Simulation summary

trigonal IrPd$_{3}$ (P$\bar{3}$m1) / PET-OMat-S (machine-learned potential) (remark: without LO-TO splitting) / ω$_{max}$(Γ) 205 1/cm
hexagonal PtAu (P$\bar{6}$m2), Cu$_{\mathrm{Au}}$, 1 out of 18 / PET-OMat-S (machine-learned potential) / ΔE$_{sub}$ -0.41 eV